Computed values

LAK predicts that a 2D slab of Bi₃S₆Sb has a computed direct band gap of 1.714 eV. PBE+D3(BJ) gives MgO₆Sn₅ [No. 99] (biaxially strained by +0.8% in the (001) plane) a computed direct band gap of 1.560 eV.